Q: What does r²SCAN+rVV10 with HSE06 band edges give for 1L-Bi2Se3 on a V(110) electrode (remark: the sheet didn't stay whole; this method failed a lab check: a barrier's change between two contacts, against spectra)?
A: The hole barrier is 1.50 eV.

Q: What does r²SCAN+rVV10 with HSE06 band edges give for the tetragonal CoPt(100)/cubic ZrO2(110) contact (remark: this method failed a lab check: a barrier's change between two metals on one substrate)?
A: The hole barrier is 3.50 eV.

Q: What does r²SCAN with hybrid band edges give for the Al0.8B0.2N/GaN heterojunction (remark: a learned potential made the glass)?
A: The hole barrier is -0.198 eV.

Task: estimate the r²SCAN with HSE06 band edges result for Lu3W on top of SiO2 (remark: a learned potential made the glass; doubtful).
Answer: hole barrier 5.98 eV

Task: estimate the r²SCAN+rVV10 with HSE06 band edges result for the cubic YMg(110)/orthorhombic CsPbBr3(010) contact, lattice match 2 (remark: this method failed a lab check: a barrier's change between two metals on one substrate).
Answer: hole barrier 0.967 eV

Q: What does r²SCAN with HSE06 band edges give for Ni3Pt on top of SiO2 (remark: a learned potential made the glass; doubtful)?
A: The hole barrier is 4.72 eV.

Task: estimate the r²SCAN with HSE06 band edges result for Mg3Ir on top of HfO2 (remark: a learned potential made the glass; doubtful).
Answer: hole barrier 4.56 eV

Task: estimate the r²SCAN with HSE06 band edges result for Ta3W on top of ZrO2 (remark: a learned potential made the glass; doubtful).
Answer: hole barrier 4.00 eV

Q: What does r²SCAN+rVV10 with HSE06 band edges give for the cubic TiN(100)/cubic PbS(100) contact (remark: this method failed a lab check: a barrier's change between two metals on one substrate)?
A: The hole barrier is 1.16 eV.

Q: What does r²SCAN with HSE06 band edges give for AgNb on amorphous SiO2 (remark: a learned potential made the glass; doubtful)?
A: The hole barrier is 5.44 eV.

Task: estimate the r²SCAN with hybrid band edges result for the Al0.6Ta0.4O1.9/4H-SiC heterojunction (remark: a learned potential made the glass).
Answer: hole barrier 2.58 eV

Task: estimate the r²SCAN with hybrid band edges result for the Ta0.6Al0.4O2.1/4H-SiC heterojunction (remark: a learned potential made the glass).
Answer: hole barrier 2.47 eV

Q: What does r²SCAN with hybrid band edges give for amorphous Sc0.8Zr0.2O1.6 on 4H-SiC (remark: a learned potential made the glass)?
A: The hole barrier is 2.18 eV.

Q: What does r²SCAN with HSE06 band edges give for Ba3Mo on top of Al2O3 (remark: a learned potential made the glass; doubtful)?
A: The hole barrier is 5.10 eV.

Task: estimate the r²SCAN+rVV10 with HSE06 band edges result for Fm-3m LaSe(100) on Fm-3m PbS(100) (remark: this method failed a lab check: a barrier's change between two metals on one substrate).
Answer: hole barrier 1.16 eV

Task: estimate the r²SCAN with HSE06 band edges result for AlPd on top of Al2O3 (remark: a learned potential made the glass; doubtful).
Answer: hole barrier 4.24 eV

Task: estimate the r²SCAN with hybrid band edges result for the Al0.8Dy0.2O1.5/GaN heterojunction (remark: a learned potential made the glass; 4f levels left out).
Answer: hole barrier 1.34 eV

Q: What does r²SCAN with HSE06 band edges give for Ta3Lu on top of Al2O3 (remark: a learned potential made the glass; doubtful)?
A: The hole barrier is 4.89 eV.

Task: estimate the r²SCAN with hybrid band edges result for the BScO3/GaN heterojunction (remark: a learned potential made the glass).
Answer: hole barrier 1.29 eV

Q: What does r²SCAN with HSE06 band edges give for Mo3Ta on top of Al2O3 (remark: a learned potential made the glass; doubtful)?
A: The hole barrier is 4.42 eV.

Q: What does r²SCAN with hybrid band edges give for the Ge2Sc2O7/GaN heterojunction (remark: a learned potential made the glass)?
A: The hole barrier is 1.17 eV.

Task: estimate the r²SCAN with HSE06 band edges result for Mn on top of SiO2 (remark: a learned potential made the glass; doubtful).
Answer: hole barrier 5.00 eV

Q: What does r²SCAN with HSE06 band edges give for CdW on top of ZrO2 (remark: a learned potential made the glass; doubtful)?
A: The hole barrier is 3.95 eV.

Q: What does r²SCAN+rVV10 with HSE06 band edges give for 1L-PbI2 on a graphite electrode (remark: this method failed a lab check: a barrier's change between two contacts, against spectra)?
A: The hole barrier is 2.37 eV.

Task: estimate the r²SCAN with HSE06 band edges result for Hf3Rh on top of HfO2 (remark: a learned potential made the glass; doubtful).
Answer: hole barrier 4.44 eV

Task: estimate the r²SCAN+rVV10 with HSE06 band edges result for the cubic CoGa(110)/tetragonal Pb2ZrTiO6(110) [perovskite (100)] contact (remark: this method failed a lab check: a barrier's change between two metals on one substrate).
Answer: hole barrier 2.19 eV

Q: What does r²SCAN with HSE06 band edges give for Ni3Pt on top of HfO2 (remark: a learned potential made the glass; doubtful)?
A: The hole barrier is 3.33 eV.

Task: estimate the r²SCAN with HSE06 band edges result for Co3Cr on top of HfO2 (remark: a learned potential made the glass; doubtful).
Answer: hole barrier 3.57 eV

Q: What does r²SCAN with HSE06 band edges give for Ca3W on amorphous HfSiO4 (remark: a learned potential made the glass; doubtful)?
A: The hole barrier is 5.25 eV.

Task: estimate the r²SCAN with HSE06 band edges result for Au3La on top of HfSiO4 (remark: a learned potential made the glass; doubtful).
Answer: hole barrier 4.88 eV

Task: estimate the r²SCAN with HSE06 band edges result for Zr3Mo on top of SiO2 (remark: a learned potential made the glass; doubtful).
Answer: hole barrier 5.50 eV

Task: estimate the r²SCAN with HSE06 band edges result for Ca on amorphous HfO2 (remark: a learned potential made the glass; doubtful).
Answer: hole barrier 4.65 eV